BaAl₂SnO₆ (barium aluminum tin oxide) [P4/mmm, tetragonal]
functional: DFT (LDA)
remark: doubtful: it includes the strain energy of another functional's geometry
formation energy per atom: -2.6 eV/atom

lutetium monotelluride [P-6m2, hexagonal]
functional: r2SCAN+D3(BJ)-ATM
formation energy per atom: -1.3 eV/atom

ZrV₂WN₂ (zirconium vanadium tungsten nitride) [I-4m2, tetragonal]
functional: DFT-r2SCAN
formation energy per atom: -0.9 eV/atom

Be3Hg3SeTe5 [P3m1]
functional: DFT-PBEsol
formation energy per atom: -0.2 eV/atom

Sr₃Y₂MoO₉ (strontium yttrium molybdenum oxide) [P-3m1, trigonal]
functional: r2SCAN-L
remark: doubtful: it includes the strain energy of another functional's geometry
formation energy per atom: -3.0 eV/atom

Pb₄SnS₃Se₂ [I4/mmm, tetragonal]
functional: r2SCAN+SOC
formation energy per atom: -0.6 eV/atom

LuIrSi₃ (lutetium iridium silicide) [I4mm, tetragonal]
functional: DFT-r2SCAN
formation energy per atom: -0.7 eV/atom

chromium nitride [P-6m2, hexagonal]
functional: MACE-MPA-0 (machine-learned potential)
formation energy per atom: -0.5 eV/atom
experiment: CrN (Fm-3m): formation enthalpy -117.2 kJ/mol, or -0.6073 eV/atom (298 K)

Rb2AgLuF6 [Fm-3m]
functional: PET-MAD-S 1.6 (machine-learned potential)
formation energy per atom: -3.2 eV/atom

ordered In₀.₆₂₅Ga₀.₃₇₅Bi [C2/m, monoclinic]
functional: DFT-HSE06
formation energy per atom: 0.1 eV/atom

CuScSe2 [P3m1]
functional: DFT-r2SCAN
formation energy per atom: -1.3 eV/atom

Sc₄As₂SbSe [P2/m, monoclinic]
functional: DFT (LDA)
remark: doubtful: it includes the strain energy of another functional's geometry
formation energy per atom: -1.5 eV/atom

Sr-In compound Sr₂In [P-62m, hexagonal]
functional: r2SCAN+SOC
formation energy per atom: -0.4 eV/atom

Pb₃HgS₄ (lead mercury sulfide) [P4/mmm, tetragonal]
functional: DFT-HSE06
remark: doubtful: it includes the strain energy of another functional's geometry
formation energy per atom: -0.4 eV/atom

TePCl [P3m1]
functional: PBEsol+D3
formation energy per atom: -0.4 eV/atom

SrSnSe₂ (strontium tin selenide) [Cm, monoclinic]
functional: DFT-r2SCAN
formation energy per atom: -1.4 eV/atom